PBEsol on HSE06 geometries run on α-gallium(III) nitride, substitutional Ni impurity at the Ga site, charge -1, spin 1, about C1 symmetry, nucleus: Ni with 4 N at 2.01 to 2.03 Å, part of the defect and with the most spin (remark: transition-metal guests' couplings missed their lab check; the orbital term is left out, and may be large) finished: axial nickel-61 hyperfine coupling constant b (convention A∥ = a + 2b) = 15.8 MHz
PBEsol on HSE06 geometries run on 4H-silicon carbide in P63mc, substitutional Ni impurity at the Si site, 4H polytype, charge -1, spin 3/2, on the hexagonal site of Si, about C3v symmetry, nucleus: Ni with 4 C at 1.97 to 1.99 Å, part of the defect and with the most spin (remark: transition-metal guests' couplings missed their lab check; the orbital term is left out, and may be large) finished: axial nickel-61 hyperfine coupling constant b (convention A∥ = a + 2b) = 0.36 MHz
r2SCAN on HSE06 geometries run on cubic indium(III) oxide, substitutional Ni impurity at the In site, charge -1, spin 1, on the In site with 6 O at a mean 2.18 Å, about S6 symmetry, nucleus: Ni with 6 O at 2.15 Å, part of the defect and with the most spin (remark: transition-metal guests' couplings missed their lab check; the orbital term is left out, and may be large) finished: axial nickel-61 hyperfine coupling constant b (convention A∥ = a + 2b) = 5.18 MHz
DD-PBE0 on HSE06 geometries run on wurtzite zinc(II) oxide in P63mc, substitutional Ni impurity at the Zn site, charge +1, spin 3/2, about C3v symmetry, nucleus: Ni with 4 O at 1.86 to 1.87 Å, part of the defect and with the most spin (remark: transition-metal guests' couplings missed their lab check; the orbital term is left out, and may be large) finished: axial nickel-61 hyperfine coupling constant b (convention A∥ = a + 2b) = 1.56 MHz